Simulation summary

- Mn2GeBr6 [C2/m, monoclinic]: rVV10 lowest optical phonon at the zone centre (negative if imaginary) 40.26 cm⁻¹
- K2O [P42/mnm]: MACE-MPA-0 (machine-learned potential) lowest optical phonon at the zone centre (negative if imaginary) 43.77 cm⁻¹
- Ti3ScP2 [I4mm, tetragonal]: GGA-PBEsol lowest optical phonon at the zone centre (negative if imaginary) 183.2 cm⁻¹
- Cu4Ag3Pt [Pmm2, orthorhombic]: PET-OMat-S (machine-learned potential) lowest optical phonon at the zone centre (negative if imaginary) 82.29 cm⁻¹
- ScSb2O4Cl [P4/mmm, tetragonal]: GGA-PBEsol lowest optical phonon at the zone centre (negative if imaginary) 71.56 cm⁻¹, mean electronic relative permittivity 6.669, long-wavelength refractive index (mean over directions) 2.583
- Co5Pt2 [C2/m]: EAM (force field) lowest optical phonon at the zone centre (negative if imaginary) 81.15 cm⁻¹
- SnAlCu6 [P-6m2, hexagonal]: GGA-PBEsol lowest optical phonon at the zone centre (negative if imaginary) 100.1 cm⁻¹
- NiFeSi [P6_3/mmc, hexagonal]: PET-OMat-S (machine-learned potential) lowest optical phonon at the zone centre (negative if imaginary) -100.4 cm⁻¹